First-principles data

1. rhombohedral BiAlO3: GGA-PBE lowest ω_opt(Γ) (< 0 if imaginary) 77.05 cm⁻¹
2. Na6CdI8 (Fm-3m): PBE+D3 lowest ω_opt(Γ) (< 0 if imaginary) 44.50 cm⁻¹
3. InB3N4 (P-43m): vdW-DF2 lowest ω_opt(Γ) (< 0 if imaginary) 273.3 cm⁻¹
4. bismoclite (BiOCl): revPBE+D3(BJ) lowest ω_opt(Γ) (< 0 if imaginary) 59.09 cm⁻¹